With HSE06 hybrid DFT, we obtain for tetragonal Sc2SiSe (No. 123) (remark: doubtful: it includes the strain energy of another functional's geometry) a formation energy of -1.31 eV per atom. With r2SCAN+SOC, we obtain for hexagonal Ti4GaC2P (No. 187) a formation energy of -1.01 eV per atom. With AM05, we obtain for orthorhombic Ca2RhNi2 (No. 71) a formation energy of -0.18 eV per atom. Calculations on tetragonal Ti2NbAl5 (No. 139) with r2SCAN meta-GGA yield a formation energy of -0.44 eV per atom. Calculations on tetragonal MnCo2Pt (No. 123) with SevenNet-l3i5 (machine-learned potential) yield a formation energy of -0.11 eV per atom. With HSE06 hybrid DFT, we obtain for rhombohedral TaNbV2C3 (No. 160) a formation energy of -0.58 eV per atom. Calculations on rhombohedral Ni2ZrTiO6 (No. 146) with DFT (PBEsol) yield a formation energy of -2.18 eV per atom. With PET-OMAD-S (machine-learned potential), we obtain for CdS (P3221) (remark: doubtful: it includes the strain energy of another functional's geometry) a formation energy of -0.52 eV per atom. As measured, CdS (greenockite, P63mc) has a formation enthalpy of -161.9 kJ/mol (298.15 K). With TM, we obtain for rhombohedral Au2CuSn (No. 160) a formation energy of -0.01 eV per atom. Calculations on rhombohedral CsTlO2 (No. 166) with DFT (PBEsol) yield a formation energy of -1.03 eV per atom. With WC, we obtain for orthorhombic LiCaZn4Ga2Al2 (No. 21) a formation energy of -0.18 eV per atom. With DFT (PBEsol), we obtain for orthorhombic TaVAl (No. 74) a formation energy of -0.19 eV per atom. With vdW-DF-cx, we obtain for PtNiTe4 (P2/m) a formation energy of -0.31 eV per atom. Calculations on CaInSiH (P3m1) with DFT (PBEsol) yield a formation energy of -0.27 eV per atom. With HSE06 hybrid DFT, we obtain for orthorhombic InAlPSb (No. 26) (remark: doubtful: it includes the strain energy of another functional's geometry) a formation energy of -0.32 eV per atom. Calculations on tetragonal Y2IrAuC (No. 123) with MS0 yield a formation energy of -0.73 eV per atom. With r2SCAN+D3(BJ)+SOC, we obtain for LiHgBiF6 (P3) a formation energy of -2.34 eV per atom. Calculations on tetragonal NbAu2Zn3 (No. 123) with r2SCAN+rVV10 yield a formation energy of -0.17 eV per atom. With HSE06 hybrid DFT, we obtain for trigonal Sn2Sb2STe4 (No. 164) (remark: doubtful: it includes the strain energy of another functional's geometry) a formation energy of -0.20 eV per atom. Calculations on hexagonal MgHfZn4 (No. 191) with DFT (PBEsol) yield a formation energy of -0.22 eV per atom. Calculations on rhombohedral TlPbBr3 (No. 161) with r2SCAN+rVV10 yield a formation energy of -1.16 eV per atom. Calculations on Cs5AuO2Te (P4/mmm) with DFT-LDA yield a formation energy of -1.19 eV per atom. Calculations on YNi4Ge (Cmmm) with DFT (PBEsol) yield a formation energy of -0.54 eV per atom. Calculations on monoclinic BaGaTaO5 (No. 15) with vdW-DF-cx (remark: doubtful: it includes the strain energy of another functional's geometry) yield a formation energy of -2.84 eV per atom.